DFT results

Task: estimate the r²SCAN ΔSCF on r²SCAN+rVV10 geometries result for a surface Zr atom (bonded to 6 O, and to N of the adsorbate; 1.5 Å below the adsorbate-free surface's top heavy atom) beside the adsorbed product of the step O-Zr(NMe2)3* → O-Zr(NMe2)(NMeCH2)* + HNMe2 (earlier: Zr(NMe2)4 binds at O-H and loses NMe2 as HNMe2) on hydroxylated monoclinic ZrO2(-111), with 4.5 bridging OH per nm² (coverage 0.75 per nm²) (remark: its lab check passed, but had no case like this; the product may have lower forms; less sure for a transition metal in a compound).
Answer: XPS chemical shift of Zr 3d5/2 from the substrate component -0.07 eV, Zr 3d5/2 XPS shift due to initial-state effects, measured from the substrate's own peak -0.06 eV and final-state (screening) contribution to the Zr 3d5/2 binding energy shift from the substrate line -0.01 eV